Simulation summary

At the ωB97M-V//ωB97X-D3(BJ) level, the gas-phase dissociative electron attachment e⁻ + Hdmamp → CH2NMe2 + (CH3)2COH⁻ (parent molecule: 1-dimethylamino-2-methyl-2-propanol) (remark: not checked against measurements) shows a thermochemical onset at 0 K of 3.32 eV.